DFT results

TiV₂O₄ (Fd-3m); r²SCAN+U, with HSE06's ε∞; maximum zone-center phonon frequency with LO-TO splitting: 760 cm⁻¹; refractive index for light polarised along the slowest principal axis: 2.44
GeSbTe3 (R-3); r²SCAN+rVV10; rigidity modulus: 15 GPa; E-modulus: 37 GPa
Ba₆Y₂Fe₄O₁₅ (P2/c); Boltzmann equation in r²SCAN+U; relative contribution of phonon coherences to the lattice thermal conductivity at 300 K (BTE, r2SCAN+U): 36.84 %; mean fractional phonon linewidth ⟨Γ/ω⟩ at T = 300 K from r²SCAN+U: 4.3 %
HgAl2Te4 (I-4), (102) surface; r²SCAN+rVV10; specific surface energy: 0.51 J/m²
Ta₄CoC₂ (P6₃/mmc); r²SCAN; largest local moment: 1.59 Bohr magnetons; Js: 0.00 T; absolute value of the spin polarization at EF: 0.00 %; ferromagnetic stabilization energy relative to the lowest competing magnetic order: -21 meV per magnetic atom
BaOsB (Pmmn); vdW-DF3-opt2; cell volume per atom: 25.6 Å^3/atom
Cs2TeO4 (Pnma); r²SCAN+rVV10; B0: 25 GPa
ZnIn₂SnO₆ (Ibca); r²SCAN; rigidity modulus: 65 GPa; E-modulus: 173 GPa
CdGaAlSe₄ (I-4); HSE; formation energy per atom: -0.85 eV per atom
Cu₂BeSiTe₄ (I-42m); HSEsol; clamped-ion dielectric permittivity ε(∞): 8.94; frequency of the softest optical mode at the Brillouin-zone center: 70 cm⁻¹; maximum zone-center phonon frequency with LO-TO splitting: 491 cm⁻¹
Te₂O₅ (P2₁), wavelength: 1064; at 1064 nm, r²SCAN carried to HSE06's gap by Miller's rule; maximum phase-matched effective nonlinear coefficient at 1064 nm: 15.76 pm/V; phase-matched second-harmonic figure of merit d_eff²/n³ at a fundamental wavelength of 1064 nm: 27.13 pm²/V²; powder SHG coefficient at 1064 nm: 13.36 pm/V; maximum SHG coefficient d for parallel pump and harmonic polarizations at 1064 nm: 23.51 pm/V
Ga4SnAs2Se (I-42m), (102) surface; r²SCAN+rVV10; specific surface energy: 0.74 J/m²
(210)-oriented AuSb surface (Fm-3m); r²SCAN+rVV10; E_vac − EF: 4.69 eV
Ta2AsO6F (Imma); HSE06 with spin-orbit coupling where it matters, at 300 K; density of states effective mass for electrons mde with the HSE06 hybrid functional: 0.72 mₑ
SrSb₃ (C2/m); Meep, on r²SCAN; ER of the wire-grid polarizer (WGP) at 365 nm: 31.1 dB; wire-grid polarizer transmittance at 365 nm: 66 %
La₄TaN₅ (I4); r²SCAN, for the best-conducting or the mean polarisation; lowest plasmon energy for the most conductive or the average polarisation: 1.58 eV
Y₃ZrN₄ (C2/m); r²SCAN; cell volume per atom: 13.8 Å^3/atom
MgAuO₂ (Cmmm); r²SCAN; net magnetization: 0.00 Bohr magnetons per atom
ordered Mg₀.₅Zn₀.₅S (P-4m2); r²SCAN+rVV10 (remark: without LO-TO splitting); highest optical phonon frequency at Γ: 356 cm⁻¹
K2HgSnSe4 (I-42m); r²SCAN; κL along a at 300 K (BTE, r2SCAN): 0.44 W m-1 K-1; phonon thermal conductivity along b at 300 K from r²SCAN Boltzmann transport calculations: 0.44 W m-1 K-1; κph ∥ c (300 K, BTE, r2SCAN): 1.15 W m-1 K-1; Λ50 at 300 K (phonon BTE, r2SCAN): 8.2 nm; κL (avg., isotopically pure, 300 K, r2SCAN-BTE): 0.69 W m-1 K-1; four-phonon (4ph) share of scattering among the phonons responsible for heat transport at 300 K from the Peierls–Boltzmann equation in r2SCAN: 18.0 %
CuIn₂AsSe₂ (I-4m2); r²SCAN+rVV10 (remark: without scattering by electrons); κL along a at 300 K (BTE, r2SCAN): 8.32 W m-1 K-1; phonon thermal conductivity along b at 300 K from r²SCAN Boltzmann transport calculations: 8.32 W m-1 K-1; κph ∥ c (300 K, BTE, r2SCAN): 5.87 W m-1 K-1; κL (avg., isotopically pure, 300 K, r2SCAN-BTE): 7.54 W m-1 K-1; highest principal lattice thermal conductivity (LTC) at 300 K from an r2SCAN phonon BTE calculation: 8.32 W m-1 K-1
BaPt(BO₃)₂ (R-3); r²SCAN; ρ: 5.97 g/cm^3; energy relative to the most stable decomposition products: 26 meV/atom; E_coh per atom: 5.91 eV per atom
Ti4CuO2 (Cmcm); linear response in r²SCAN; λep (r2SCAN): 0.61
La2N2S (C2/c); HSE; theoretical minimum direct band gap: 1.38 eV; theoretical energy gap including spin-orbit interaction: 1.27 eV